Calculated properties

WSb2O6 [Pc], gap: HSE06, wavelength: 1310, thickness: 500
functional: r2SCAN with independent particles and HSE06's gap, at long wavelengths
long-wave refractive index by independent particles: 2.30
long-wave birefringence by independent particles: 0.147
experimental value: WSb2O6 (tungstibite, P21212): refractive index 2.4 (single crystal, at 589 nm, middle principal value)